Computed values

When IrNi6Cu (Fmmm) is calculated with PBEsol, the density of electronic states g(E) within roughly 0.4 eV on either side of the Fermi level is 1.558 states/eV per atom, the DOS spin polarization near EF is -28.13 % and the largest atomic spin magnetic moment is 0.480 μ_B.

When monoclinic Fe₅Pt₅Pd₂ (C2/m, No. 12) is calculated with MS1, the density of electronic states g(E) within roughly 0.4 eV on either side of the Fermi level is 0.717 states/eV per atom, the DOS spin polarization near EF is -35.88 % and the largest atomic spin magnetic moment is 3.225 μ_B.

When triclinic Y₃CuAl₃ (P1̄, No. 2) is calculated with HSE06, the density of electronic states g(E) within roughly 0.4 eV on either side of the Fermi level is 0.569 states/eV per atom.

We ran PBEsol on the Ag(Cu) defect in tetragonal Ni₃Cu (P4/mmm, No. 123) (1-in-8 replacement) and found that its density of electronic states g(E) within roughly 0.4 eV on either side of the Fermi level is 1.273 states/eV per atom, its DOS spin polarization near EF is -56.39 %, its net spin magnetisation per cell is 13.34 μ_B and its largest atomic spin magnetic moment is 0.641 μ_B.